Compound	Symmetry	Case	Functional	Remark	Result
AuSn5P4	I4/mmm	-	PBEsol	-	cell parameter a 3.924 Å; cell parameter along the c axis 27.67 Å; density 7.129 g/cm^3; mean nearest-neighbour distance 2.725 Å; shortest interatomic contact 2.704 Å
Sr3Ti2SnO9	P-3m1, No. 164	-	r²SCAN	-	cell parameter a 5.595 Å; cell parameter along the c axis 6.863 Å
BaCo2Si2	I4/mmm, No. 139	Ni replacing Si (Ni_Si), sublattice concentration 1/10	SOGGA	doubtful: this method may have relaxed the cell to another structure than the given one	density of states within about 0.4 eV of the Fermi energy 0.685 states/eV per atom
InCoSb	F-43m	neutral In vacancy, 24-atom cell, from the pure elements	r2SCAN+rVV10	-	ΔEf 1.5 eV
Na9Ag3Sb4O16	P2, No. 3	-	evGW0@PBEsol	-	theoretical Eg 2.5 eV
Ba2MgGa4Al3	C222, No. 21	Ge replacing Ga (Ge_Ga) (site 3 of 3), sublattice concentration 1/12	PBEsol	-	density of states within about 0.4 eV of the Fermi energy 0.290 states/eV per atom
Cr8Rh	I4/mmm, No. 139	-	PBEsol	-	volume 12 Å3/atom
VFeSb	P6_3/mmc, No. 194	(11-20)-oriented surface, t_film = 8.7 Å	r²SCAN	doubtful	density of states within about 0.2 eV of the Fermi energy 0.882 states/eV per atom; spin polarization P close to the Fermi level -35.88 %; highest spin magnetic moment among all atomic sites 2.881 Bohr magnetons
Co2NiCu3Al6	P1	Mg substituting for Cu (site 2 of 3), 1 in 9	PBEsol	-	cell parameter a 5.035 Å; unit-cell edge length b 5.035 Å; cell parameter along the c axis 6.495 Å; average nearest-neighbor distance at the 8-coordinate dopant site 2.630 Å; ΔV/V (per-atom volumes) 1.780 %
MgLaCu2Si2	C2/m, No. 12	-	HISS	-	density of states within about 0.4 eV of the Fermi energy 0.283 states/eV per atom
strontium zirconium oxide (SrZrO3)	C2/c, No. 15	(010)-oriented surface, t_film = 10.0 Å	HSE06	-	mean nearest-neighbour distance 2.050 Å; slab thickness between the outermost nuclei 8.314 Å; shortest interatomic contact 1.897 Å
YWN3	Pmc21	-	TASK	-	theoretical Eg 2.3 eV
CsKNa2Se2	P2_1/m, No. 11	-	MACE-MPA-0 (machine-learned potential)	-	volume 32 Å3/atom
Sc6AsS5	C2/m	(010) surface, 16.5 Å film	PBEsol	-	surface energy per unit area 1.2 J m⁻²
LaAt3	Cmcm	-	GAM	doubtful	average high-frequency dielectric constant 7.044; static refractive index n(0) averaged over directions 2.654
Ta5NbW6	Immm, No. 71	(001)-oriented surface, t_film = 13.6 Å	LDA	doubtful: it includes the strain energy of another functional's geometry	surface energy per unit area 3.5 J m⁻²
Ba2PdSn6	P-3m1, No. 164	-	PET-OMAD-S (machine-learned potential)	-	bulk modulus B0 41 GPa
RhPd2In4	I4/mmm, No. 139	neutral In vacancy (V_In), 28 atoms per supercell	r²SCAN	-	mean outward displacement of first-shell atoms from the defect site 0.070 Å; largest displacement magnitude among host-lattice atoms 0.165 Å
Tl2MnSnCl6	R-3, No. 148	(11-20)-oriented surface, t_film = 7.4 Å	r²SCAN	not the ground state	surface energy per unit area 0.1 J m⁻²
Ba2Mn3As2O2	I4/mmm	(100) surface, 3.9 Å film	r2SCAN+SOC	not the ground state	work function φ 2.4 eV
Co2CuSn4	R-3m, No. 166	(10-11)-oriented surface, t_film = 10.5 Å	HSE06	doubtful: it includes the strain energy of another functional's geometry	surface energy per unit area 1.1 J m⁻²
copper(II) metasilicate (CuSiO3)	Pmma, No. 51	Sn replacing Si (Sn_Si), sublattice concentration 1/6	r2SCAN+rVV10	not the ground state	highest spin magnetic moment among all atomic sites 0.720 Bohr magnetons
CuAl5	P-3m1, No. 164	neutral antisite Cu on the Al sublattice (Cu_Al) (site 3 of 3), Cu-rich case, periodic cell with 24 atoms	r²SCAN	-	ΔEf -0.1 eV
InGa7P7As	Cm	neutral As interstitial, 32-atom cell, from the pure elements	HSE06	-	ΔEf 4.1 eV